NiCu₃Se₂S₂ [Cmm2] was studied in PET-OMat-S (machine-learned potential), where its minimum optical phonon frequency ω_min at the Γ point (imaginary modes negative) equals 67.27 1/cm.

ZnHg₂Te₃ [P3̄m1] was studied in BEEF-vdW, where its mean atomic volume equals 28.6 A^3/atom.

Within DFT (PBEsol), Li3VSSe3 [R3m] is found to have an electron effective mass m* of 2.00 m_0.

Within DFT (PBEsol), Ga₂Pb₂O₅ [Immm] is found to have a mean atomic volume of 21.3 A^3/atom.

Ga₂Bi₂BaO₇ [R32] was studied in HSE06 hybrid DFT, where its theoretical density equals 5.971 g/cm^3, its ⟨d_NN⟩ equals 1.951 Å, its cell parameter a equals 5.595 Å, its lattice parameter c equals 24.83 Å and its mean distance d_avg of the 4 nearest atoms from the Ga site equals 1.839 Å.

C2H3N5O2 [P212121] was studied in HSE06+D3(BJ), where its computed direct band gap equals 4.972 eV.

Al₃BAs₃Sb [Amm2] (keeping the Al₃BP₃Sb lattice) was studied in OFR2, where its computed direct band gap equals 0.831 eV.

AlIn₅P₃Sb₃ [P3m1] was studied in AM05, where its mean atomic volume equals 29.1 A^3/atom.

Within HSE06 hybrid DFT, HgGe2SnS4 [Cmmm] is found to have a density of electronic states g(E) within roughly 0.2 eV on either side of the Fermi level of 0.078 states/eV per atom.

Within SevenNet-l3i5 (machine-learned potential), MnRbCsF₅ [Pmmm] is found to have a mean atomic volume of 21.6 A^3/atom.

Sn₂CuAu₇Ag [Cm] (uniaxial strain ε = -0.75% along [100]) was studied in DFT-LDA, where its computed band gap equals 0.00 eV.

FeCo6Ge [P-6m2] was studied in PET-OMat-S (machine-learned potential), where its minimum optical phonon frequency ω_min at the Γ point (imaginary modes negative) equals 126.7 1/cm.